DFT results

r2SCAN meta-GGA gives HfCd in P4/mmm, #123 a shear modulus of elasticity of 39 GPa and an E of 101 GPa.

r2SCAN meta-GGA gives Li$_{2}$PtAl in F-43m, #216 a D$_{calc}$ of 7.21 g cm⁻³, a decomposition energy ΔE$_{d}$ (compound minus competing phases) of -17 meV per atom, a cohesive energy E$_{c}$ of 3.83 eV atom⁻¹ and an electronic density of states at the Fermi level N(E$_{F}$) of 0.33 per eV per atom.